Calculated properties

Al2Se2Te monolayer, α-In2Se3 structure, selenium-aluminum-tellurium-aluminum-selenium from the bottom (in a form with sixfold metals and the middle anion off-centre, on its own relaxed lattice) was studied in r2SCAN (remark: not checked against measurements), where its E − E_polar equals 22.78 meV per 5-atom cell.
Within PBEsol, a GaInSe2Te monolayer of the α-In2Se3 structure type, stacked Se-Ga-Te-In-Se upward from the bottom (the polar form is the one with its fourfold metal below, in a form that is polar, but stacked as AbBaC, on its own relaxed lattice) (remark: not checked against measurements; rough, as the gap is nearly or fully closed; the gap closes away from the polar form, so it's sensitive to the k-mesh) is found to have an E − E_polar of -0.48 meV per 5-atom cell.
monolayer AlInSe3 in the α-In2Se3 structure with atomic sequence Se–Al–Se–In–Se from bottom to top (the polar form is the one with its fourfold metal below, in a form that is polar, but stacked as AbBaC, on its own relaxed lattice) was studied in LDA (remark: not checked against measurements), where its E − E_polar equals -2.44 meV per 5-atom cell.
an α-In2Se3-type monolayer of Al2SSe2 (Se-Al-S-Al-Se from the bottom) (in a form that is polar, but stacked as AbBaC, on its own relaxed lattice) was studied in LDA (remark: not checked against measurements), where its E − E_polar equals 9.70 meV per 5-atom cell.
Within r2SCAN+rVV10, Al2S2Se monolayer, α-In2Se3 structure, sulfur-aluminum-selenium-aluminum-sulfur from the bottom (lowest form kept from a search in a 2×2 cell, on the polar form's lattice, space group Pmn21) (remark: not checked against measurements; only roughly relaxed, and may have returned to the polar or another known form) is found to have an E − E_polar of -115.00 meV per 5-atom cell, an absolute value of the vacuum-level step across it of 0.00 V and a thickness d (outermost atomic plane to outermost atomic plane) of 6.99 Å.
an AlGaSeTe2 monolayer of the α-In2Se3 structure type, stacked Te-Al-Se-Ga-Te upward from the bottom (the polar form is the one with its fourfold metal below, lowest form kept from a search in a 1×1 cell, on the polar form's lattice, space group P3m1) was studied in r2SCAN+rVV10 (remark: not checked against measurements; the gap closes away from the polar form, so it's sensitive to the k-mesh; the polar form is unstable; only roughly relaxed, and may have returned to the polar or another known form), where its E − E_polar equals -288.00 meV per 5-atom cell.
monolayer AlInTe3 in the α-In2Se3 structure with atomic sequence Te–Al–Te–In–Te from bottom to top (the polar form is the one with its fourfold metal below, in a form with sixfold metals and the middle anion centred (AbCaB), on its own relaxed lattice) was studied in r2SCAN+rVV10 (remark: not checked against measurements), where its E − E_polar equals 237.79 meV per 5-atom cell.
Within r2SCAN+rVV10, an α-In2Se3-type monolayer of In2Se2Te (Se-In-Te-In-Se from the bottom) (in a form with sixfold metals and the middle anion centred (AbCaB), on its own relaxed lattice) (remark: not checked against measurements) is found to have an E − E_polar of -16.61 meV per 5-atom cell.